Simulation summary

According to HSE06 hybrid DFT, the (100) surface of MoNiSi in Pnma (6.0 Å film) has a density of states within about 0.2 eV of the Fermi level of 0.342 states/eV per atom.
At the vdW-DF-cx level, HgTi(101) in P4/mmm, tetragonal (14.4 Å thin film) shows a density of states within about 0.2 eV of the Fermi level of 1.225 states/eV per atom, a spin polarisation near the Fermi level of -0.33 % and a largest spin moment on one atom of 1.302 μB.
According to r2SCAN meta-GGA, a (11-20) film of NaS$_2$Ti (thickness t ≈ 10 Å) has a density of states within about 0.2 eV of the Fermi level of 0.408 states/eV per atom.
According to DFT-LDA, Ni$_3$Y$_2$(110) in Cmce, orthorhombic (8.8 Å thin film) has a density of states within about 0.2 eV of the Fermi level of 0.824 states/eV per atom.
According to r²SCAN+rVV10, FeHfMgSc(110) in P4mm, tetragonal (10.8 Å thin film) has a density of states within about 0.2 eV of the Fermi level of 0.604 states/eV per atom.
According to r2SCAN meta-GGA, Ni$_3$Sn(100) in I4/mmm, tetragonal (3.8 Å thin film) (remark: doubtful: the average over energy may be far from the value at the Fermi level itself, and can even change the other way) has a density of states within about 0.2 eV of the Fermi level of 1.333 states/eV per atom.
According to GAM, a (100) film of Ca$_2$InIr$_2$ (ca. 10 Å thick, in the ordered crystal's own setting) has a density of states within about 0.2 eV of the Fermi level of 0.510 states/eV per atom.
At the HSE06 hybrid DFT level, AgPdY$_2$(110) in P4/mmm, tetragonal (9.9 Å thin film) (remark: doubtful) shows a density of states within about 0.2 eV of the Fermi level of 0.524 states/eV per atom.
According to BLYP, LaCuCoP2 in I-4m2 has a density of states within about 0.2 eV of the Fermi level of 0.618 states/eV per atom.
At the BEEF-vdW level, the (100) surface of Ti5Si in Cmmm (3.9 Å film) shows a density of states within about 0.2 eV of the Fermi level of 1.534 states/eV per atom.
At the DFT (PBEsol) level, Co$_3$FePd$_3$(010) in Imm2, orthorhombic (7.1 Å thin film) shows a density of states within about 0.2 eV of the Fermi level of 1.094 states/eV per atom, a spin polarisation near the Fermi level of -71.16 % and a largest spin moment on one atom of 2.995 μB.
According to HSE06 hybrid DFT, Pd$_4$PtTa$_2$(100) in C2/m, monoclinic (4.4 Å thin film) (remark: doubtful) has a density of states within about 0.2 eV of the Fermi level of 0.324 states/eV per atom.
At the HISS level, the (100) surface of Sr2MgIn2 in P4/mbm (15.8 Å film) shows a density of states within about 0.2 eV of the Fermi level of 0.598 states/eV per atom.
At the DFT (PBEsol) level, a (110) film of TiMoC (about 8 Å thick, with V for the outermost Ti) shows a density of states within about 0.2 eV of the Fermi level of 0.783 states/eV per atom.
According to DFT-LDA, AuMg$_3$Pd(110) in Cmcm, orthorhombic (9.0 Å thin film) (remark: doubtful) has a density of states within about 0.2 eV of the Fermi level of 0.404 states/eV per atom.
According to DFT (PBEsol), Au$_8$Ge in I4/mmm, tetragonal (remark: doubtful) has a density of states within about 0.2 eV of the Fermi level of 0.323 states/eV per atom.
According to DFT (PBEsol), N$_3$Sc$_2$Zr(11-20) in P-3m1, trigonal (9.5 Å thin film) has a density of states within about 0.2 eV of the Fermi level of 0.277 states/eV per atom.
According to r2SCAN meta-GGA, AgAuMg$_2$ in Fm-3m, cubic has a density of states within about 0.2 eV of the Fermi level of 0.257 states/eV per atom and a mean Fermi velocity of 13.33 10⁵ m/s.
According to HSE06 hybrid DFT, YScIr in P-62m has a density of states within about 0.2 eV of the Fermi level of 1.017 states/eV per atom.
At the mBEEF level, AgCaLaMg(110) in P4mm, tetragonal (10.6 Å thin film) shows a density of states within about 0.2 eV of the Fermi level of 0.886 states/eV per atom.
At the r2SCAN meta-GGA level, a (010) film of CrIrNi (film thickness ~8 Å, plane indexed on the ordered lattice, V replacing the outermost Cr atoms) shows a density of states within about 0.2 eV of the Fermi level of 0.938 states/eV per atom.
At the r²SCAN+SOC level, S$_6$Y$_5$(010) in C2/m, monoclinic (17.3 Å thin film) shows a density of states within about 0.2 eV of the Fermi level of 0.388 states/eV per atom.
At the DFT-LDA level, a (001) film of CaF$_6$In (approx. thickness 13 Å, Cl instead of the outermost F) shows a density of states within about 0.2 eV of the Fermi level of 1.860 states/eV per atom.
According to r²SCAN+D3(BJ)-ATM+SOC, AsCuFr in C2/m, monoclinic has a density of states within about 0.2 eV of the Fermi level of 0.619 states/eV per atom.
According to DFT (PBEsol), InMg$_5$Pt$_6$(001) in Immm, orthorhombic (12.5 Å thin film) has a density of states within about 0.2 eV of the Fermi level of 0.371 states/eV per atom.
At the mBEEF level, a (100) film of Au$_3$In$_2$Pd$_2$ (ca. 9 Å thick, in the ordered crystal's own setting) (remark: doubtful) shows a density of states within about 0.2 eV of the Fermi level of 0.398 states/eV per atom.
At the rVV10 level, a sheet of ZrTiSe2Te2 in P2/m (1 layer) shows a density of states within about 0.2 eV of the Fermi level of 0.322 states/eV per atom.
At the HSE03 level, a (111) film of EuPd$_3$ (approx. thickness 7 Å, La instead of the outermost Eu) shows a density of states within about 0.2 eV of the Fermi level of 0.545 states/eV per atom, a spin polarisation near the Fermi level of 31.40 % and a largest spin moment on one atom of 6.267 μB.
At the DFT (PBEsol) level, Co$_8$Ga in I4/mmm, tetragonal shows a density of states within about 0.2 eV of the Fermi level of 1.011 states/eV per atom, a spin polarisation near the Fermi level of -58.70 %, a shear modulus (Hill average) of 101.2 GPa, a Young's modulus (Hill average) of 263.9 GPa, an elastic constant C11 of 373.4 GPa and an elastic constant C12 of 113.8 GPa.
According to HISS, a sheet of NbS$_4$Se$_2$Sn$_2$ in C2/m, monoclinic (1-layer) has a density of states within about 0.2 eV of the Fermi level of 0.161 states/eV per atom.
At the DFT (PBEsol) level, Bi$_2$CoLa$_4$ in I4/mmm, tetragonal shows a density of states within about 0.2 eV of the Fermi level of 0.819 states/eV per atom, a shear modulus (Hill average) of 25.25 GPa, a Young's modulus (Hill average) of 65.72 GPa, an elastic constant C11 of 91.08 GPa, an elastic constant C12 of 33.49 GPa and an elastic constant C13 of 36.73 GPa.
At the r2SCAN meta-GGA level, AgLaNiSi$_2$(100) in P4/nmm, tetragonal (4.2 Å thin film) (remark: doubtful) shows a density of states within about 0.2 eV of the Fermi level of 0.477 states/eV per atom.